Calculated properties

formula, symmetry, method, remark, "energy of mixing ΔE_mix (reference states: K2CdPbO4 and Cs2CdPbO4, both in space group P2/m) [meV atom⁻¹]"
CsKCdPbO4, #10, BLYP, doubtful: it includes the strain energy of another functional's geometry, 35.71